Simulation summary

At the PBE level, the (001) facet of monoclinic Pd2GeSi in No. 4 (16.1 Å film) (remark: doubtful: the cells may differ in a second way, such as a distortion that only some of them made, so their differences needn't come from the stated change) shows a mean distance to the nearest neighbour of 2.455 Å, a distance between the film's outermost nuclei of 15.49 Å and a shortest distance between two atoms of 2.355 Å.
According to PBE, the (11-20) facet of rhombohedral C3Si in No. 160 (8.5 Å film) has a mean distance to the nearest neighbour of 1.590 Å, a distance between the film's outermost nuclei of 7.356 Å and a shortest distance between two atoms of 1.434 Å.
According to PBE, the (11-20) facet of trigonal ZrTaCN in No. 156 (9.4 Å film) has a mean distance to the nearest neighbour of 2.156 Å, a distance between the film's outermost nuclei of 8.007 Å and a shortest distance between two atoms of 2.057 Å.
According to PBEsol, the (001) surface of LaTiGe2 in Cmcm (8.3 Å film) has a mean distance to the nearest neighbour of 2.692 Å, a distance between the film's outermost nuclei of 6.564 Å and a shortest distance between two atoms of 2.491 Å.
According to PBE+D3(BJ), a 2D sheet of monoclinic CuAlI4 in No. 12 (2 layers) has a mean distance to the nearest neighbour of 2.749 Å, a height between the outermost atoms of 9.993 Å and a mean spacing of the layers of 6.633 Å.
According to LDA, the (100) surface of NaAg2SbS4 in I-42m (12.1 Å film) has a mean distance to the nearest neighbour of 2.406 Å, a distance between the film's outermost nuclei of 11.82 Å and a shortest distance between two atoms of 2.330 Å.
At the PBEsol level, the (010) surface of WMo in Cmmm (4.4 Å film) shows a mean distance to the nearest neighbour of 2.564 Å, a distance between the film's outermost nuclei of 2.027 Å and a shortest distance between two atoms of 2.564 Å.
At the PBEsol level, the (100) facet of orthorhombic hafnium titanate in No. 51 (5.8 Å film) shows a mean distance to the nearest neighbour of 1.905 Å, a distance between the film's outermost nuclei of 4.777 Å and a shortest distance between two atoms of 1.756 Å.
At the PBEsol level, a (110) surface slab of cobalt aluminide (about 8 Å thick, with Ga for the outermost Al) shows a mean distance to the nearest neighbour of 2.419 Å, a height between the outermost atoms of 6.265 Å and a distance from a replaced site to the nearest atom of the rest of the film of 2.461 Å.
According to PBEsol, the (110) facet of tetragonal MnFe in No. 123 (5.1 Å film) (remark: doubtful) has a mean distance to the nearest neighbour of 2.393 Å, a distance between the film's outermost nuclei of 3.364 Å and a shortest distance between two atoms of 2.386 Å.
According to PBE, the (001) facet of cubic magnesia in No. 223 (6.6 Å film) has a mean distance to the nearest neighbour of 1.920 Å, a distance between the film's outermost nuclei of 5.754 Å and a shortest distance between two atoms of 1.884 Å.
According to PBEsol, the (100) surface of Ga2AlNAs2 in I-4m2 (7.5 Å film) has a mean distance to the nearest neighbour of 2.183 Å, a distance between the film's outermost nuclei of 6.325 Å and a shortest distance between two atoms of 1.911 Å.
According to PBEsol, the (010) facet of orthorhombic CdCoF4 in No. 65 (6.9 Å film) has a mean distance to the nearest neighbour of 2.067 Å, a distance between the film's outermost nuclei of 6.299 Å and a shortest distance between two atoms of 1.971 Å.
According to PBEsol, the (100) surface of TiAl3-type Pd3In in I4/mmm (8.2 Å film) has a mean distance to the nearest neighbour of 2.727 Å, a distance between the film's outermost nuclei of 6.136 Å and a shortest distance between two atoms of 2.706 Å.
According to PBE, the (0001) facet of β-molybdenum disilicide (11.0 Å film) has a mean distance to the nearest neighbour of 2.509 Å, a distance between the film's outermost nuclei of 8.902 Å and a shortest distance between two atoms of 2.454 Å.
According to PBEsol, the (010) facet of orthorhombic zirconium germanate in No. 65 (16.7 Å film) has a mean distance to the nearest neighbour of 1.936 Å, a distance between the film's outermost nuclei of 15.95 Å and a shortest distance between two atoms of 1.848 Å.
According to PBE, the (0001) facet of hexagonal Nb3Te4 in No. 176 (9.1 Å film) has a mean distance to the nearest neighbour of 2.755 Å, a distance between the film's outermost nuclei of 8.109 Å and a shortest distance between two atoms of 2.665 Å.
According to PBEsol, the (11-20) facet of trigonal In2GaAs3 in No. 156 (6.3 Å film) has a mean distance to the nearest neighbour of 2.535 Å, a distance between the film's outermost nuclei of 4.848 Å and a shortest distance between two atoms of 2.423 Å.
According to PBE, a (110) surface slab of iron monoaluminide (about 8 Å thick, with Sn for the outermost Al) has a mean distance to the nearest neighbour of 2.564 Å, a height between the outermost atoms of 7.946 Å and a distance from a replaced site to the nearest atom of the rest of the film of 2.718 Å.
At the PBE+D3(BJ) level, a 2D sheet of hexagonal niobium diselenide in No. 194 (1 layer) shows a mean distance to the nearest neighbour of 2.599 Å, a height between the outermost atoms of 3.367 Å and a lattice constant a of 3.429 Å.
At the PBE+D3(BJ) level, a 2D sheet of trigonal vanadium disulfide in No. 164 (2 layers) shows a mean distance to the nearest neighbour of 2.338 Å, a height between the outermost atoms of 8.592 Å and a mean spacing of the layers of 5.624 Å.
At the PBE level, the (010) facet of orthorhombic HfPtSi in No. 62 (3.9 Å film) shows a mean distance to the nearest neighbour of 2.571 Å, a distance between the film's outermost nuclei of 2.506 Å and a shortest distance between two atoms of 2.484 Å.
At the r2SCAN level, the (010) facet of orthorhombic Rb2Pd3Se4 in No. 70 (11.1 Å film) shows a mean distance to the nearest neighbour of 2.667 Å, a distance between the film's outermost nuclei of 9.309 Å and a shortest distance between two atoms of 2.393 Å.
According to PBEsol, the (10-10) surface of SiC in P63/mmc (12.4 Å film) has a mean distance to the nearest neighbour of 1.995 Å, a distance between the film's outermost nuclei of 11.29 Å and a shortest distance between two atoms of 1.953 Å.
According to r2SCAN, the (001) facet of rocksalt rubidium chloride in No. 225 (6.7 Å film) has a mean distance to the nearest neighbour of 3.253 Å, a distance between the film's outermost nuclei of 3.254 Å and a shortest distance between two atoms of 3.253 Å.
At the PBEsol level, the (10-11) facet of rhombohedral HfZr4Se10 in No. 166 (8.5 Å film) shows a mean distance to the nearest neighbour of 2.584 Å, a distance between the film's outermost nuclei of 8.177 Å and a shortest distance between two atoms of 2.490 Å.
At the PBEsol level, the (010) surface of TiNbSi4 in P21/m (5.4 Å film) shows a mean distance to the nearest neighbour of 2.479 Å, a distance between the film's outermost nuclei of 3.813 Å and a shortest distance between two atoms of 2.370 Å.
At the PBE+D3(BJ) level, a 2D sheet of monoclinic ScSbTe3 in No. 10 (2 layers) shows a mean distance to the nearest neighbour of 2.912 Å, a height between the outermost atoms of 17.32 Å and a mean spacing of the layers of 10.09 Å.
At the PBEsol level, the (100) facet of orthorhombic zirconium monogermanide in No. 62 (7.0 Å film) shows a mean distance to the nearest neighbour of 2.635 Å, a distance between the film's outermost nuclei of 5.284 Å and a shortest distance between two atoms of 2.591 Å.
According to PBE, the (110) facet of cubic BYNO in No. 225 (9.0 Å film) has a mean distance to the nearest neighbour of 2.168 Å, a distance between the film's outermost nuclei of 8.602 Å and a shortest distance between two atoms of 1.845 Å.
At the PBE level, the (100) facet of orthorhombic WRuO4 in No. 65 (6.8 Å film) shows a mean distance to the nearest neighbour of 1.899 Å, a distance between the film's outermost nuclei of 6.727 Å and a shortest distance between two atoms of 1.784 Å.
At the PBE level, the (11-20) surface of In4NP3 in R3m (10.2 Å film) shows a mean distance to the nearest neighbour of 2.403 Å, a distance between the film's outermost nuclei of 8.995 Å and a shortest distance between two atoms of 2.093 Å.